Simulation summary

[GGA-PBEsol] ordered Na0.5Li0.5Au2 (F-43m, #216): square-wire resistivity ρ (w = 8 nm, T = 300 K) = 30.6 micro-ohm cm
[r2SCAN meta-GGA] SnClF (stannous chlorofluoride) (Pnma, #62): crystal density = 4.10 g/cm3, formation energy with respect to competing phases = -9 meV atom⁻¹, E_coh = 3.61 eV/atom
[GGA-PBEsol] ordered CeGe0.5Si1.5 (P-6m2, #187): ρel-ph (T = 300 K, lowest-resistivity direction) = 19.15 micro-ohm cm, resistivity anisotropy ρ_max/ρ_min = 2.73, phonon-limited electrical resistivity at 77 K from the Ziman formula = 3.55 micro-ohm cm, temperature coefficient of the phonon-limited resistivity at 300 K = 0.38 % per K, Drude scattering time τ at 300 K = 18.8 fs, ħω_p (PBEsol) = 3.27 eV
[r2SCAN meta-GGA] Bi4Hg3PbRb2 (P4mm, #99): ΔEf = -0.18 eV/atom